r2SCAN gives ZrNbAu2Ge4 (space group P4mm) a bare intraband plasma frequency ħω_p of 3.05 eV, a lowest bare plasma energy over all polarisations of 2.16 eV, a lowest bulk plasmon energy of 16.79 eV, an α_s (opaque sample) of 41 %, a daylight transmission at 10 nm thickness of 15 % and a hyperbolic bandwidth of 0.00 eV. r2SCAN predicts that Nb5Ru6Sb (space group Immm) has a bare intraband plasma frequency ħω_p of 2.97 eV, a lowest bare plasma energy over all polarisations of 2.00 eV, a lowest bulk plasmon energy of 23.18 eV, an α_s (opaque sample) of 41 %, a daylight transmission at 10 nm thickness of 11 % and a hyperbolic bandwidth of 0.00 eV.